Simulation summary

Compound	Symmetry	Method	Result
Ba2Rh5Sb4	Fmmm	DFT (r2SCAN)	unscreened plasma energy of the conduction electrons 2.95 eV; lowest principal unscreened plasma frequency 2.14 eV; lowest plasmon energy 11.54 eV; solar energy absorption of an opaque layer 50 %; visible light transmittance of a 10 nm film 34 %; spectral width of the hyperbolic regime 0.00 eV
La3Ir2In4	P-6	DFT (r2SCAN)	unscreened plasma energy of the conduction electrons 2.77 eV; lowest principal unscreened plasma frequency 2.23 eV; lowest plasmon energy 12.70 eV; solar energy absorption of an opaque layer 45 %; visible light transmittance of a 10 nm film 21 %; spectral width of the hyperbolic regime 0.00 eV
Mn2GaN	P63/mmc	DFT (r2SCAN)	unscreened plasma energy of the conduction electrons 3.00 eV; lowest plasmon energy 13.12 eV; −Re(ε)/Im(ε) at a wavelength of 633 nm 0.02; solar energy absorption of an opaque layer 42 %; visible light transmittance of a 10 nm film 25 %; mean imaginary part of the interband dielectric function from 800 to 2500 nm 38
Cs2Yb2AsP	P4mm	r²SCAN+rVV10	unscreened plasma energy of the conduction electrons 0.71 eV; lowest principal unscreened plasma frequency 0.53 eV; lowest plasmon energy 6.97 eV; solar energy absorption of an opaque layer 77 %; visible light transmittance of a 10 nm film 78 %; spectral width of the hyperbolic regime 0.00 eV
Y3NiGa5	P-62m	DFT (r2SCAN)	unscreened plasma energy of the conduction electrons 2.69 eV; lowest principal unscreened plasma frequency 2.51 eV; lowest plasmon energy 14.33 eV; solar energy absorption of an opaque layer 45 %; visible light transmittance of a 10 nm film 22 %; spectral width of the hyperbolic regime 0.00 eV
Mg3Sn2	R-3c	DFT (r2SCAN)	unscreened plasma energy of the conduction electrons 2.62 eV; lowest principal unscreened plasma frequency 1.68 eV; lowest plasmon energy 12.41 eV; solar energy absorption of an opaque layer 45 %; visible light transmittance of a 10 nm film 13 %; spectral width of the hyperbolic regime 0.08 eV
Y2CuN	Cmcm	DFT (r2SCAN)	unscreened plasma energy of the conduction electrons 2.49 eV; lowest principal unscreened plasma frequency 1.72 eV; lowest plasmon energy 13.00 eV; solar energy absorption of an opaque layer 57 %; visible light transmittance of a 10 nm film 42 %; spectral width of the hyperbolic regime 0.00 eV
Mg2NbRh3	P4/mmm	DFT (r2SCAN)	unscreened plasma energy of the conduction electrons 2.91 eV; lowest plasmon energy 13.82 eV; solar energy absorption of an opaque layer 42 %; visible light transmittance of a 10 nm film 24 %; spectral width of the hyperbolic regime 0.00 eV; mean imaginary part of the interband dielectric function from 800 to 2500 nm 45
Y2IrPtC	P4/mmm	DFT (r2SCAN)	unscreened plasma energy of the conduction electrons 5.50 eV; lowest principal unscreened plasma frequency 4.35 eV; lowest plasmon energy 8.16 eV; −Re(ε)/Im(ε) at a wavelength of 633 nm 0.03; solar energy absorption of an opaque layer 45 %; visible light transmittance of a 10 nm film 34 %
CaMn2Si2	I4/mmm	DFT (r2SCAN)	unscreened plasma energy of the conduction electrons 1.78 eV; lowest plasmon energy 15.81 eV; solar energy absorption of an opaque layer 54 %; visible light transmittance of a 10 nm film 21 %; spectral width of the hyperbolic regime 0.00 eV; mean imaginary part of the interband dielectric function from 800 to 2500 nm 11
YMg3Cu2	P6_3/mmc	DFT (r2SCAN)	unscreened plasma energy of the conduction electrons 4.34 eV; lowest plasmon energy 11.97 eV; −Re(ε)/Im(ε) at a wavelength of 633 nm 0.89; solar energy absorption of an opaque layer 31 %; visible light transmittance of a 10 nm film 34 %; spectral width of the hyperbolic regime 0.00 eV
Ba6Pt2P	C2/m	r²SCAN+rVV10	unscreened plasma energy of the conduction electrons 1.59 eV; lowest principal unscreened plasma frequency 1.36 eV; lowest plasmon energy 6.17 eV; solar energy absorption of an opaque layer 62 %; visible light transmittance of a 10 nm film 63 %; spectral width of the hyperbolic regime 0.00 eV
Ca2Au3Zn4Sn	P-4m2	DFT (r2SCAN)	unscreened plasma energy of the conduction electrons 5.36 eV; lowest principal unscreened plasma frequency 2.95 eV; lowest plasmon energy 10.98 eV; −Re(ε)/Im(ε) at a wavelength of 633 nm 0.56; solar energy absorption of an opaque layer 28 %; visible light transmittance of a 10 nm film 25 %
ScRuIrSn	F-43m	DFT (r2SCAN)	unscreened plasma energy of the conduction electrons 1.60 eV; lowest plasmon energy 14.71 eV; solar energy absorption of an opaque layer 50 %; visible light transmittance of a 10 nm film 25 %; mean imaginary part of the interband dielectric function from 800 to 2500 nm 21
LaZrP2	R-3m	DFT (r2SCAN)	unscreened plasma energy of the conduction electrons 4.53 eV; lowest principal unscreened plasma frequency 4.34 eV; lowest plasmon energy 16.19 eV; solar energy absorption of an opaque layer 57 %; visible light transmittance of a 10 nm film 38 %; spectral width of the hyperbolic regime 0.00 eV
Hf3In	Pm-3m	DFT (r2SCAN)	unscreened plasma energy of the conduction electrons 3.60 eV; lowest plasmon energy 14.52 eV; −Re(ε)/Im(ε) at a wavelength of 633 nm 0.46; solar energy absorption of an opaque layer 38 %; visible light transmittance of a 10 nm film 24 %; mean imaginary part of the interband dielectric function from 800 to 2500 nm 48